{"compound": "surface reaction HN(CH3)2_ads → CH3NHCH2_ads + H_ads on CoSi2(110), Co/Si termination", "method": "harmonic transition-state theory on rev-vdW-DF2", "remark": "this method missed its lab check on barriers", "log10 of the forward rate coefficient in s⁻¹ at 200 °C": 3.6, "log10 of the forward rate coefficient in s⁻¹ at 300 °C": 5.1, "log10 of the forward rate coefficient in s⁻¹ at 400 °C": 6.2, "log10(k_rev/s⁻¹) at 300 °C, per site at unit coverages": 4.2, "log10 γ at 300 °C, γ = reaction probability per gas-surface collision": -2.0}
{"compound": "reaction Ir(C2H4)2(Cp)* → Ir(cyclo[CCHCHCHCH])(C2H4)2* + H* on Ir(100)", "method": "harmonic transition-state theory on optB88-vdW//rev-vdW-DF2", "remark": "the same calculation in rev-vdW-DF2 missed its lab check on barriers", "log10 of the forward rate coefficient in s⁻¹ at 200 °C": 6.6, "log10 of the forward rate coefficient in s⁻¹ at 300 °C": 7.7, "log10 of the forward rate coefficient in s⁻¹ at 400 °C": 8.4, "log10 γ at 300 °C, γ = reaction probability per gas-surface collision": 0.0}
{"compound": "surface reaction Zn(C2H5)2(ads) → Zn(C2H5)(ads) + C2H5(ads) on Rh(111) at an initial C2H5 coverage of 5.0 nm⁻²", "system": "simulation cell of 1.01 nm² in the surface plane", "method": "harmonic transition-state theory on rev-vdW-DF2", "remark": "this method missed its lab check on clean surfaces' barriers; an adsorbed state may be short-lived; only a state on top of the layer, and a chemisorbed one may have been missed; the saddle has no imaginary mode on a rigid slab; getting through the layer probably has a higher barrier; the saddle is mainly another motion than the bond's breaking; may be too fast, as any rise to the separated fragments isn't counted", "log10 of the forward rate coefficient in s⁻¹ at 200 °C": 9.8, "log10 of the forward rate coefficient in s⁻¹ at 300 °C": 10.0, "log10 of the forward rate coefficient in s⁻¹ at 400 °C": 10.2}
{"compound": "breakdown of Pt(CH2CHCH2)2 already adsorbed on platinum (111) into Pt(CH2CHCH2)* and CH2CHCH2*", "method": "harmonic transition-state theory on r2SCAN+rVV10//rev-vdW-DF2", "remark": "the same calculation in rev-vdW-DF2 missed its lab check on barriers", "log10 of the forward rate coefficient in s⁻¹ at 200 °C": 7.9, "log10 of the forward rate coefficient in s⁻¹ at 300 °C": 8.9, "log10 of the forward rate coefficient in s⁻¹ at 400 °C": 9.6, "log10(k_rev/s⁻¹) at 300 °C, per site at unit coverages": 6.0, "log10 γ at 300 °C, γ = reaction probability per gas-surface collision": 0.0}
{"compound": "CH3CH(CH3)OH* dissociation to CH3CH(CH3)O* + H* on F/Ru(0001) with 11.8 F atoms/nm²", "system": "simulation cell of 1.02 nm² in the surface plane", "method": "harmonic transition-state theory on r2SCAN+rVV10//rev-vdW-DF2", "remark": "the same calculation in rev-vdW-DF2 missed its lab check on clean surfaces' barriers; may be too fast, as any rise to the separated fragments isn't counted", "log10 of the forward rate coefficient in s⁻¹ at 200 °C": -8.6, "log10 of the forward rate coefficient in s⁻¹ at 300 °C": -4.7, "log10 of the forward rate coefficient in s⁻¹ at 400 °C": -2.0, "log₁₀ of the reaction probability per gas-surface collision at 300 °C, without blocking by the layer": -8.4}
{"compound": "the reaction Si2H6* → 2 SiH3* on Si-terminated tetragonal WSi2(112) precovered with 12.9 O per nm²", "system": "1.24 nm² cell", "method": "harmonic transition-state theory on r2SCAN+rVV10//rev-vdW-DF2", "remark": "the same calculation in rev-vdW-DF2 missed its lab check on clean surfaces' barriers; the surface itself rearranges; may include a further rebuilding of the surface; only an estimate, as no saddle converged", "log10 of the forward rate coefficient in s⁻¹ at 200 °C": -19.9, "log10 of the forward rate coefficient in s⁻¹ at 300 °C": -14.0, "log10 of the forward rate coefficient in s⁻¹ at 400 °C": -9.9, "log10(k_rev/s⁻¹) at 300 °C, per site at unit coverages": -11.5, "log₁₀ of the reaction probability per gas-surface collision at 300 °C, without blocking by the layer": -24.9}
{"compound": "Al(C2H5)Cl* dissociation to AlCl* + C2H5* on Ni2Al3(10-11)-Al", "method": "harmonic transition-state theory on r2SCAN+rVV10//rev-vdW-DF2", "remark": "the same calculation in rev-vdW-DF2 missed its lab check on barriers; the barrier may be too low, as DFT didn't follow the whole path", "log10 of the forward rate coefficient in s⁻¹ at 200 °C": 8.7, "log10 of the forward rate coefficient in s⁻¹ at 300 °C": 9.4, "log10 of the forward rate coefficient in s⁻¹ at 400 °C": 9.8, "log10(k_rev/s⁻¹) at 300 °C, per site at unit coverages": 5.6}
{"compound": "SiF2CH3* dissociating to CH3* + SiF2* on Mo/Si-terminated tetragonal MoSi2 (110)", "method": "harmonic transition-state theory on RPBE//rev-vdW-DF2", "log10 of the forward rate coefficient in s⁻¹ at 200 °C": 1.3, "log10 of the forward rate coefficient in s⁻¹ at 300 °C": 3.2, "log10 of the forward rate coefficient in s⁻¹ at 400 °C": 4.5, "log10(k_rev/s⁻¹) at 300 °C, per site at unit coverages": 9.1}
{"compound": "the reaction Ni(CH2CHCH2)2* + H* → Ni(CH2CHCH2)* + CH3CHCH2* on Ni/Si-terminated NiSi(010) (axes b < a < c)", "method": "harmonic transition-state theory on RPBE//rev-vdW-DF2", "remark": "a much lower path may exist; only an estimate, as no saddle converged", "log10 of the site-normalized forward rate constant in s⁻¹ at unit coverages, 200 °C": -5.5, "log10 of the site-normalized forward rate constant in s⁻¹ at unit coverages, 300 °C": -2.1, "log10 of the site-normalized forward rate constant in s⁻¹ at unit coverages, 400 °C": 0.3, "log10(k_rev/s⁻¹) at 300 °C, per site at unit coverages": -15.3}
{"compound": "reaction Al(CH3CH(CH2)CH3)2(Cp)* → Al(CH3CH(CH2)CH3)(Cp)* + CH3CH(CH2)CH3* on Al/Cu-terminated θ-CuAl2(101)", "method": "harmonic transition-state theory on optB88-vdW//rev-vdW-DF2", "remark": "the same calculation in rev-vdW-DF2 missed its lab check on barriers", "log10 of the forward rate coefficient in s⁻¹ at 200 °C": 7.5, "log10 of the forward rate coefficient in s⁻¹ at 300 °C": 8.3, "log10 of the forward rate coefficient in s⁻¹ at 400 °C": 8.9, "log10(k_rev/s⁻¹) at 300 °C, per site at unit coverages": 7.0, "log10 γ at 300 °C, γ = reaction probability per gas-surface collision": 0.0}
{"compound": "MoBr4(a) → MoBr3(a) + Br(a) on Si-terminated Mo3Si(110) predosed to a coverage of 7.4 Cl atoms/nm²", "system": "simulation cell of 1.35 nm² in the surface plane", "method": "harmonic transition-state theory on RPBE//rev-vdW-DF2", "remark": "the layer rearranges into a higher form than its reference, and a lower one may exist; may be too fast, as any rise to the separated fragments isn't counted; the reactant is unbound in this method, so this means little", "log10 of the forward rate coefficient in s⁻¹ at 200 °C": 10.1, "log10 of the forward rate coefficient in s⁻¹ at 300 °C": 10.5, "log10 of the forward rate coefficient in s⁻¹ at 400 °C": 10.7}
{"compound": "the reaction SiH3CH3* → SiH2CH3* + H* on Co/Si-terminated CoSi(100) precovered with 1.9 (EtCp) per nm²", "system": "1.56 nm² cell", "method": "harmonic transition-state theory on r2SCAN+rVV10//rev-vdW-DF2", "remark": "the same calculation in rev-vdW-DF2 missed its lab check on clean surfaces' barriers; it may split as it lands; the slab's lower magnetic state isn't used", "log10 of the forward rate coefficient in s⁻¹ at 200 °C": 11.8, "log10 of the forward rate coefficient in s⁻¹ at 300 °C": 12.0, "log10 of the forward rate coefficient in s⁻¹ at 400 °C": 12.1}
{"compound": "reaction HfCp2* + H* → Hf(Cp)* + CpH* on Hf/N-terminated HfN(100)", "method": "harmonic transition-state theory on r2SCAN+rVV10//rev-vdW-DF2", "remark": "the same calculation in rev-vdW-DF2 missed its lab check on barriers; only an estimate, as no saddle converged", "log10 of the site-normalized forward rate constant in s⁻¹ at unit coverages, 200 °C": -17.7, "log10 of the site-normalized forward rate constant in s⁻¹ at unit coverages, 300 °C": -12.2, "log10 of the site-normalized forward rate constant in s⁻¹ at unit coverages, 400 °C": -8.4, "log10(k_rev/s⁻¹) at 300 °C, per site at unit coverages": -4.6}
{"compound": "the reaction HI* → H* + I* on Mo(110) precovered with 12.5 CO per nm²", "system": "1.12 nm² cell", "method": "harmonic transition-state theory on RPBE//rev-vdW-DF2", "remark": "the saddle is mainly another motion than the bond's breaking", "log10 of the forward rate coefficient in s⁻¹ at 200 °C": -10.3, "log10 of the forward rate coefficient in s⁻¹ at 300 °C": -6.6, "log10 of the forward rate coefficient in s⁻¹ at 400 °C": -3.9, "log10(k_rev/s⁻¹) at 300 °C, per site at unit coverages": -0.5, "log₁₀ of the reaction probability per gas-surface collision at 300 °C, without blocking by the layer": -21.1}
{"compound": "reaction SiH3Cl* → SiH3* + Cl* on Ru/Si-terminated CsCl-type RuSi(110) precovered with 7.2 Cl per nm²", "system": "simulation cell of 0.97 nm² in the surface plane", "method": "harmonic transition-state theory on optB88-vdW//rev-vdW-DF2", "remark": "the same calculation in rev-vdW-DF2 missed its lab check on clean surfaces' barriers; the layer rearranges into a higher form than its reference, and a lower one may exist; the saddle has no imaginary mode on a rigid slab; the surface itself rearranges", "log10 of the forward rate coefficient in s⁻¹ at 200 °C": 3.6, "log10 of the forward rate coefficient in s⁻¹ at 300 °C": 5.2, "log10 of the forward rate coefficient in s⁻¹ at 400 °C": 6.3}
{"compound": "the reaction C2H4* → 2 CH2* on Si-terminated HfSi(210) (axes b < c < a)", "method": "harmonic transition-state theory on optB88-vdW//rev-vdW-DF2", "remark": "the same calculation in rev-vdW-DF2 missed its lab check on barriers", "log10 of the forward rate coefficient in s⁻¹ at 200 °C": -1.3, "log10 of the forward rate coefficient in s⁻¹ at 300 °C": 1.0, "log10 of the forward rate coefficient in s⁻¹ at 400 °C": 2.6, "log10(k_rev/s⁻¹) at 300 °C, per site at unit coverages": -1.7, "log10 γ at 300 °C, γ = reaction probability per gas-surface collision": -7.4}